crystal & space group & method & room-temperature resistivity [micro-ohm cm] \\
\hline
La$_{2}$NbIr$_{3}$Be$_{12}$ & P6/mmm & r2SCAN & 22.6 \\
NdB$_{2}$C & R-3m & r2SCAN & 34.9 \\
CaAu$_{4}$Zn$_{2}$ & I4/mmm & r2SCAN & 17.5 \\
NdCoC$_{2}$ & Amm2 & r2SCAN & 63.7 \\